NiBi2 (C2/m), -0.8% (001) biaxial strain by DFT (PBE) => longest Ni bond length in the first coordination shell 2.943 Å, lattice strain Δd/d_0 of the (001) planes 0.673 %
PtNi3Si4 (Pm), -1.2% (010) biaxial strain by DFT (PBE) => longest Ni bond length in the first coordination shell 2.787 Å, lattice strain Δd/d_0 of the (010) planes 1.575 %
Fe2Ru3Ni3 (Pmmm), uniaxially strained by -1.2% along [010] by DFT (PBEsol) => longest Ni bond length in the first coordination shell 2.575 Å, mean strain normal to the load axis 0.451 %
Pt5NiGe2Si2 (Cm), -1% (001) biaxial strain by DFT-LDA => longest Ni bond length in the first coordination shell 2.710 Å, lattice strain Δd/d_0 of the (001) planes 1.001 %
Pd2Ni2GeSi3 (Pm), +3% (001) biaxial strain by DFT (PBEsol) => longest Ni bond length in the first coordination shell 2.933 Å, lattice strain Δd/d_0 of the (001) planes -3.392 %
MnNiF4 (Cmmm), -2% (001) biaxial strain by DFT (PBEsol) => longest Ni bond length in the first coordination shell 2.037 Å, lattice strain Δd/d_0 of the (001) planes 2.013 %
Fe2PtNi5 (Pmmm), -2% biaxial strain in the (001) plane by DFT (PBE) => longest Ni bond length in the first coordination shell 2.615 Å, lattice strain Δd/d_0 of the (001) planes 2.270 %
FePtPdNi (Pmm2), +3.6% (001) biaxial strain by DFT (PBE) => longest Ni bond length in the first coordination shell 2.772 Å, lattice strain Δd/d_0 of the (001) planes -4.385 %